Calculated properties

We ran rev-vdW-DF2 on PbC2O4 (lead oxalate) (space group No. 2) (-0.5% biaxial strain in the (001) plane) and found that its energy difference ΔE with respect to the unstrained lattice is 0.196 meV atom⁻¹ and its average in-plane normal stress (+ tensile, − compressive) is -0.268 GPa.
When Cd3Zn2S5 (space group R3m) (-2% uniaxial strain along [11-20]) is calculated with Stillinger-Weber (force field), the energy difference ΔE with respect to the unstrained lattice is 3.271 meV atom⁻¹ and the uniaxial normal stress (compression negative) is -2.215 GPa.
When NaCl-type lanthanum phosphide (+2.4% biaxial strain in the (001) plane, other dimensions held) is calculated with DFT-r2SCAN, the energy difference ΔE with respect to the unstrained lattice is 17.97 meV atom⁻¹ and the average in-plane normal stress (+ tensile, − compressive) is 4.110 GPa.
We ran DFT-PBE on ordered Mg0.5Zn0.5O (space group No. 156) (-1% uniaxial strain along [1-100]) and found that its energy difference ΔE with respect to the unstrained lattice is 0.512 meV atom⁻¹ and its uniaxial normal stress (compression negative) is -1.227 GPa.